HSE06 hybrid DFT run on interstitial H near the interface of SiO2 on relaxed Si0.25Ge0.75(001), 8.6 Å into Si0.25Ge0.75 from interface 1, bonded to 1 Ge + 1 Si at charge +1 and to 1 Si at charge -1 (remark: one site in one model; a metastable level; this method missed its lab check; includes rebonding) finished: defect transition level above the valence band of Si0.25Ge0.75 for charge -1 → 0, without lattice relaxation after the transition = -0.21 eV, reorganisation energy released in charge state 0 after vertical charge transition from -1 = 0.25 eV, mass-weighted displacement ΔQ between charge states 0 and -1 = 7.1 amu^½ Å